First-principles data

GGA-PBE run on Cs₁₂O₂Br₅Cl₃ (space group R32, #155) finished: mean electron mass = 0.38 m_e
PBE+D3(BJ) run on BaCdPF (space group P4/nmm, #129), neutral Cd vacancy, 32-atom cell, chemical potentials of the pure elements (remark: doubtful: it includes the strain energy of another functional's geometry) finished: defect formation energy = 2.22 eV
PET-MAD-S 1.6 (machine-learned potential) run on ordered In₀.₅Al₀.₅Sb (space group P4̄m2, #115), neutral Sb vacancy, 32-atom cell, chemical potentials of the pure elements finished: defect formation energy = 2.81 eV
HSE06@PBE run on SrAgSF (space group P4/nmm), (100) surface, 4.0 Å film finished: ionization energy = 5.38 eV
PET-OMat-S+D3(BJ) (machine-learned potential) run on InGa₄As₄P (space group I4̄, #82) finished: energy of formation = -0.28 eV/atom
GGA-PBEsol run on 3C-SiC (space group F4̄3m, #216) finished: lattice constant a = 4.359 Å, density = 3.215 g/cm³, mean distance to the nearest neighbour = 1.888 Å, mean distance from Si to its 4 nearest neighbours = 1.888 Å; vs lab value: a = 4.358 Å (β), density 3.15 g/cm³ (beta, single crystal)
r²SCAN run on Hf₂SnSiO₈ (space group I4̄m2, #119), vanadium substituting for Hf (4-fold site), substituted fraction x = 1/4 finished: theoretical widest gap near the Fermi level = 1.138 eV, theoretical gap between filled and empty levels = 0.000 eV
GGA-PBEsol run on Cr₂AgTe₄ (space group I4₁/amd, #141), Bi substituting for Ag, substituted fraction x = 1/4 finished: net spin moment of the cell = 22.54 μB, largest spin moment on one atom = 2.954 μB